r²SCAN gives HoCuAs2 [P4/nmm] an occupied As 4p band center relative to the Fermi level of -3.33 eV.
r²SCAN gives rhombohedral AlSnS2 [R-3m, rhombohedral] an occupied S 3p band center relative to the Fermi level of -3.01 eV.
r²SCAN predicts that orthorhombic LaBe3As3 [Pnma, orthorhombic] has an occupied As 4p band center relative to the Fermi level of -3.06 eV.
r²SCAN gives AuSnIrS3 [Cmcm] an occupied Ir 5d band center relative to the Fermi level of -3.09 eV, a S 3p orbital occupancy per atom of 4.5 and an occupied S 3p band center relative to the Fermi level of -3.95 eV.
r2SCAN+rVV10 gives monoclinic Y4Te2SeS [P2/m, monoclinic] an occupied Se 4p band center relative to the Fermi level of -5.42 eV, a S 3p orbital occupancy per atom of 4.5 and an occupied S 3p band center relative to the Fermi level of -5.76 eV.
r2SCAN+rVV10 predicts that Rb3U3VS8 [R-3m] has an occupied V 3d band center relative to the Fermi level of -1.48 eV, a S 3p orbital occupancy per atom of 4.7 and an occupied S 3p band center relative to the Fermi level of -3.49 eV.
r2SCAN+rVV10 gives cubic GaCr2Te4 [Fd-3m, cubic] an occupied Te 5s band center relative to the Fermi level of -11.91 eV, a Te 5p orbital occupancy per atom of 4.4 and an occupied Te 5p band center relative to the Fermi level of -3.44 eV.
r²SCAN predicts that orthorhombic YAuAs2 [Cmce, orthorhombic] has an occupied As 4p band center relative to the Fermi level of -3.08 eV.
r2SCAN+rVV10 predicts that monoclinic TlCuAsSe3 [P21/m, monoclinic] has an occupied As 4s band center relative to the Fermi level of -10.27 eV, an As 4p orbital occupancy per atom of 2.7, a Se 4p orbital occupancy per atom of 4.4 and an occupied Se 4p band center relative to the Fermi level of -2.74 eV.
r2SCAN+rVV10 predicts that monoclinic Y2ScTe4 [C2/m, monoclinic] has an occupied Te 5p band center relative to the Fermi level of -3.36 eV.
r2SCAN+rVV10 gives monoclinic CsCuPaS4 [P21/m, monoclinic] an occupied Pa 5f band center relative to the Fermi level of -1.87 eV, a S 3p orbital occupancy per atom of 4.5 and an occupied S 3p band center relative to the Fermi level of -3.04 eV.
r²SCAN gives LaNi2GeAs [P4/nmm] an occupied As 4p band center relative to the Fermi level of -3.99 eV.
r2SCAN+rVV10 gives monoclinic NdPdScTe3 [P21/m, monoclinic] an occupied Te 5s band center relative to the Fermi level of -11.69 eV, a Te 5p orbital occupancy per atom of 4.5 and an occupied Te 5p band center relative to the Fermi level of -3.32 eV.
r2SCAN+rVV10 gives tetragonal BiThTe [P4/nmm, tetragonal] an occupied Th 5f band center relative to the Fermi level of -2.10 eV, a Te 5s orbital occupancy per atom of 1.7, an occupied Te 5s band center relative to the Fermi level of -12.28 eV, a Te 5p orbital occupancy per atom of 4.4 and an occupied Te 5p band center relative to the Fermi level of -4.03 eV.
r2SCAN+rVV10 gives YMnTe3 [P21/m] an occupied Te 5p band center relative to the Fermi level of -2.76 eV.
r²SCAN gives trigonal Ti3NbC2P2 [P3m1, trigonal] an occupied P 3p band center relative to the Fermi level of -3.42 eV.